| compound | symmetry | theory | result |
|---|---|---|---|
| manganese silicide Mn8Si | Fmm2, No. 42 | r2SCAN | density 6.39 g/cm³; energy above competing phases 52 meV/atom; cohesive energy 3.46 eV/atom; states at Fermi level 0.65 per eV per atom |
| Hf3FeSi3 | Cmcm | r2SCAN | density 9.99 g/cm³; energy above competing phases 2 meV/atom; cohesive energy 6.18 eV/atom; states at Fermi level 0.37 per eV per atom |
| Ba7Cu8PtSi16O48 | P1, No. 1 | HSE06 | density 4.29 g/cm³; energy above competing phases 23 meV/atom |
| KTa14Nb8Bi4 | P4/mmm | r2SCAN | density 11.96 g/cm³; energy above competing phases 14 meV/atom; cohesive energy 6.45 eV/atom; states at Fermi level 0.97 per eV per atom |
| AgPt2Se4 | P2/m | r2SCAN | density 8.64 g/cm³; energy above competing phases 19 meV/atom; cohesive energy 3.84 eV/atom |
| LaI | P-6m2 | r2SCAN | density 6.42 g/cm³; energy above competing phases 35 meV/atom; cohesive energy 3.82 eV/atom; states at Fermi level 0.34 per eV per atom |
| Hf3Zr3O10Se2 | Pc, No. 7 | r²SCAN+rVV10 | density 8.39 g/cm³; energy above competing phases 30 meV/atom; cohesive energy 7.43 eV/atom |
| CoNiBeSi | P21 | r2SCAN | density 6.44 g/cm³; energy above competing phases 98 meV/atom; cohesive energy 4.87 eV/atom; states at Fermi level 0.31 per eV per atom |
| CsNi2SiAsO7 | R-3, No. 148 | r²SCAN+U+rVV10 | density 4.85 g/cm³ |
| RaCaSiO4 | Pnma, No. 62 | r2SCAN | density 5.56 g/cm³; energy above competing phases 46 meV/atom; cohesive energy 6.00 eV/atom |
| tantalum molybdenum rhenium sulfide TaMo4ReS12 | P-6, No. 174 | r²SCAN+rVV10 | density 5.76 g/cm³; energy above competing phases -16 meV/atom; cohesive energy 5.26 eV/atom |
| Be3(PO4)2 | R3 | r2SCAN | density 2.91 g/cm³; energy above competing phases 35 meV/atom; cohesive energy 5.82 eV/atom |
| MgIr2O4 | Fd-3m | r2SCAN | density 9.66 g/cm³; energy above competing phases 261 meV/atom; cohesive energy 5.10 eV/atom |
| Ni3(Se2O7)(SeO4)2 | Cmcm, No. 63 | r²SCAN+U+rVV10 | density 4.43 g/cm³; energy above competing phases 28 meV/atom |
| magnesium zirconium molybdenum nitride MgZr2MoN4 | I-4m2, No. 119 | PBEsol | density 6.88 g/cm³; energy above competing phases 143 meV/atom; states at Fermi level 0.29 per eV per atom |
| zirconium gallium silicide ZrGaSi | Cmcm, No. 63 | r2SCAN | density 6.04 g/cm³; energy above competing phases 61 meV/atom; cohesive energy 5.00 eV/atom; states at Fermi level 0.30 per eV per atom |
| niobium nitride Nb29N49 | Cm, No. 8 | PBEsol | density 5.52 g/cm³; energy above competing phases 180 meV/atom; states at Fermi level 0.22 per eV per atom |
| calcium palladium carbide Ca4Pd3C12 | P-3m1, No. 164 | r2SCAN | density 3.94 g/cm³; energy above competing phases 31 meV/atom; cohesive energy 6.13 eV/atom; states at Fermi level 0.33 per eV per atom |
| scandium hafnium mercury boride Sc3HfHgB7 | P-3, No. 147 | r2SCAN | density 7.14 g/cm³; energy above competing phases 21 meV/atom; cohesive energy 6.05 eV/atom; states at Fermi level 0.30 per eV per atom |
| lithium molybdenum oxide LiMoO2 | Fd-3m, No. 227 | r²SCAN+U | density 5.48 g/cm³; energy above competing phases 7 meV/atom |
| lithium aluminum tantalum oxide Li2Al2Ta2O9 | P-3c1, No. 165 | r2SCAN | density 6.28 g/cm³; energy above competing phases 117 meV/atom; cohesive energy 6.41 eV/atom |
| SbTeSe | C2/m | r²SCAN+rVV10 | density 5.93 g/cm³; energy above competing phases 50 meV/atom; cohesive energy 2.80 eV/atom |
| scandium tungsten boride ScWB3 | Cmcm, No. 63 | r2SCAN | density 8.74 g/cm³; energy above competing phases 39 meV/atom; cohesive energy 6.84 eV/atom; states at Fermi level 0.16 per eV per atom |
| potassium thallium gallium sulfide KTlGa2S4 | C2/c, No. 15 | r²SCAN+rVV10 | density 4.33 g/cm³; energy above competing phases -3 meV/atom; cohesive energy 3.72 eV/atom |